{"formula": "ScPtGa", "sg": "Pnma", "xc": "RPBE + Boltzmann transport", "remark": "the same calculation in r2SCAN missed its lab check", "phonon-limited resistivity at 673 K (along a) [μΩ cm]": 53.9, "phonon-limited resistivity at 673 K (along b) [μΩ cm]": 68.8, "phonon-limited resistivity at 673 K (along c) [μΩ cm]": 108, "phonon-limited resistivity at 673 K (averaged over directions) [μΩ cm]": 70.9}